Computed values

crystal  space group  system  theory  remark  result
Ti$_{3}$WN$_{2}$  Imma  -  GGA-PBEsol  -  density of states within about 0.4 eV of the Fermi energy 0.620 states/eV per atom
Cs2ZrBr5I  I4mm  +0.8% biaxial strain in the (100) plane  r²SCAN  -  energy relative to the unstrained structure 0.325 meV per atom; mean in-plane stress σ$_{∥}$ (positive = tensile) 0.165 GPa
SrPbCd2O2S2  P3m1  -  r²SCAN+rVV10  -  mass density 5.990 g cm⁻³; mean NN distance 2.309 Å; a-axis lattice constant 3.982 Å; unit-cell edge length c 12.43 Å; Cd-site bond distance averaged over the first neighbor shell 2.129 Å
K$_{2}$In$_{2}$As$_{2}$O  C2/m  -  HSE  -  highest Gamma-point phonon wavenumber of the calculated cell 592.5 1/cm
K2WOCl5  I4mm  -  MACE-MPA-0 (machine-learned potential)  without LO-TO splitting  maximum zone-center phonon frequency (no LO-TO splitting) 848 1/cm
Na$_{2}$MgZrSe$_{4}$  P2/m  +1% (010) biaxial strain, out-of-plane dimension fixed  r²SCAN  without LO-TO splitting  maximum zone-center phonon frequency (no LO-TO splitting) 271 1/cm
Al$_{4}$N$_{2}$PAs  Cm  -  r²SCAN  -  volume per atom 15.5 Å^3/atom
ZnAl$_{2}$Se$_{4}$  I$\bar{4}$2m  +2% (110) biaxial strain, out-of-plane dimension fixed  HSE  without LO-TO splitting  maximum zone-center phonon frequency (no LO-TO splitting) 404 1/cm
ordered AgAlS$_{0.5}$Te$_{0.5}$Se  C2  (001) biaxial strain, ε = -0.5%  PET-OMAD-S (machine-learned potential)  -  volume per atom 24.4 Å^3/atom
Cs2Ca2SbBi  P4mm  -  SevenNet-0 (machine-learned potential)  doubtful: it relaxed to a cell whose proportions differ from the given one's by over 8%; without LO-TO splitting  maximum zone-center phonon frequency (no LO-TO splitting) 160 1/cm
In3Te4  R-3m  -  HSE06+D3(BJ)  -  density of states within about 0.2 eV of the Fermi energy 0.174 states/eV per atom
L21 VRu$_{2}$Si  -  at p = 5 GPa  HSE  not the ground state  density of states within about 0.2 eV of the Fermi energy 0.413 states/eV per atom; spin polarisation of the electronic states near the Fermi level 99.60 %; highest spin moment of any atom 1.122 μB
CaAuSi  Pmma  -  rSCAN  doubtful  density of states within about 0.2 eV of the Fermi energy 0.274 states/eV per atom
SrLaAsS  R3m  +1.8% shear strain between [11-20] and [0001]  MACE-MPA-0 (machine-learned potential)  -  energy relative to the unstrained structure 1.201 meV per atom; shearing stress (τ) 0.737 GPa
InGaBP$_{3}$  P6$_{3}$mc  -  r²SCAN  -  volume per atom 19.0 Å^3/atom
Pb3SnS4  P4/mmm  -  LDA  -  volume per atom 24.4 Å^3/atom